Simulation summary

## Sr8Ge3N4 [Cc]
r2SCAN+rVV10 results
distance to the next valence band: 0.01 eV